Calculated properties

With GGA-PBE, we obtain for rhombohedral AuBO₂ (#155) a net magnetization of 0.0 μB per atom.
With r2SCAN+rVV10, we obtain for orthorhombic BrClNi₂Te₂ (#25) a net magnetization of 0.0 μB per atom.
With r²SCAN, we obtain for monoclinic As₂Fe₂Mg (#13) a net magnetization of 0.0 μB per atom.
With r2SCAN+U, we obtain for orthorhombic FeLiO₄Sn (#26) a net magnetization of 0.0 μB per atom.
Calculations on triclinic GaKO₅Te (#2) with r²SCAN yield a net magnetization of 0.0 μB per atom.
Calculations on TmPd4In3 (R-3m) with GGA-PBE (remark: 4f moments left out) yield a net magnetization of 0.0 μB per atom.
Calculations on rhombohedral FeNa₂NbO₆ (#146) with GGA-PBE yield a net magnetization of 0.0 μB per atom.
With GGA-PBE, we obtain for Fe6Si2P (P-62m) a net magnetization of 1.2 μB per atom.
With r²SCAN, we obtain for monoclinic MnN₅V₄ (#8) a net magnetization of 0.0 μB per atom.
Calculations on Co2Hf5O12 (C2/m) with GGA-PBE yield a net magnetization of 0.0 μB per atom.
With GGA-PBE, we obtain for Zr5Ge2Te4 (R-3m) a net magnetization of 0.0 μB per atom.
Calculations on triclinic Cs₃F₄S₂Sb (#1) with r²SCAN yield a net magnetization of 0.0 μB per atom.
With r²SCAN, we obtain for cubic perovskite F₃NiRb a net magnetization of 0.0 μB per atom. Experiment gives F3NiRb (6H hexagonal perovskite, P63/mmc) a saturation moment per atom of 0.152 μB (4.2 K).
With r2SCAN+rVV10, we obtain for tetragonal Be₃Bi₂Ni₅ (#129) a net magnetization of 0.0 μB per atom.
Calculations on trigonal CrMnTe₂ (#164) with r²SCAN (remark: the magnetic order is undecided) yield a net magnetization of 1.0 μB per atom.
Calculations on orthorhombic LiMnS₂ (#58) with r2SCAN+rVV10 yield a net magnetization of 0.0 μB per atom.
Calculations on tetragonal Al₂NbScZr₄ (#139) with r²SCAN yield a net magnetization of 0.0 μB per atom.
With r²SCAN, we obtain for tetragonal AsIrMg (#129) a net magnetization of 0.0 μB per atom.
Calculations on hexagonal Be₂Ir (#194) with GGA-PBE yield a net magnetization of 0.0 μB per atom.
With r²SCAN, we obtain for YCuS2 (P212121) a net magnetization of 0.0 μB per atom.
With r²SCAN, we obtain for Na4NiPtP4 (C2/m) a net magnetization of 0.0 μB per atom.
With PBE0, we obtain for orthorhombic Cs₃NiO₃ (#38) a net magnetization of 0.0 μB per atom.
With r²SCAN, we obtain for monoclinic Li₄Na₂O₇Si₂ (#5) a net magnetization of 0.0 μB per atom.
Calculations on orthorhombic BaCuS₃Sm (#63) with GGA-PBE (remark: 4f moments left out) yield a net magnetization of 0.0 μB per atom.